{"compound": "Ti2VC3", "space_group": "I4/mmm", "system": "(100) surface, 4.5 Å film", "method": "PBEsol", "remark": "doubtful", "work function Φ [eV]": 4.08}
{"compound": "RhMnP", "space_group": "Pnma, #62", "system": "(001) facet, 14.0 Å thick film", "method": "r²SCAN", "work function Φ [eV]": 4.39}
{"compound": "Ni3Fr2Te4", "space_group": "Fmmm, #69", "system": "(110) facet, 8.6 Å thick film", "method": "HISS", "remark": "doubtful: the run may have ended in a false, metastable or unconverged electronic or spin state", "work function Φ [eV]": 3.27}
{"compound": "RhIrW2", "space_group": "I4/mmm, #139", "system": "(100) facet, 3.9 Å thick film", "method": "r²SCAN", "remark": "doubtful", "work function Φ [eV]": 4.51}
{"compound": "Ni2TaHf3", "space_group": "Fmm2, #42", "system": "(110) facet, 8.8 Å thick film", "method": "PBEsol", "work function Φ [eV]": 4.01}
{"compound": "Pd5Se4", "space_group": "P21/c, #14", "system": "(010) facet, 4.6 Å thick film", "method": "HISS", "work function Φ [eV]": 5.65}
{"compound": "Sn3CuAu2", "space_group": "C2/m, #12", "system": "(100) facet, 6.5 Å thick film", "method": "HSE06", "remark": "doubtful", "work function Φ [eV]": 4.44}
{"compound": "Sc3Ru2Al", "space_group": "P4/mmm", "system": "(101) surface, 12.3 Å film", "method": "r2SCAN+SOC", "work function Φ [eV]": 3.72}